Simulation summary

With mTASK, we obtain for α-O (at 3 GPa) a largest spin moment on one atom of 0.850 μB.